Computed values

* Cs2Ga2As2O (C2/m), (110) surface, 11.4 Å film: LDA (remark: doubtful: it includes the strain energy of another functional's geometry) specific surface energy 0.45 J/m²
* Zr2PtGe2 (P4/mbm), (100) surface, 9.8 Å film: r2SCAN+SOC (remark: doubtful: it includes the strain energy of another functional's geometry) specific surface energy 1.64 J/m²
* Ir2ZnZr (Fm-3m), (110) surface plane, 8.9 Å thin film: rev-vdW-DF2 (remark: doubtful: it includes the strain energy of another functional's geometry) specific surface energy 2.18 J/m²
* ordered Ga0.4Al0.6As0.6Sb0.4 (Imm2), (100) surface plane, 4.1 Å thin film: PET-OMAD-S (machine-learned potential) specific surface energy 0.55 J/m²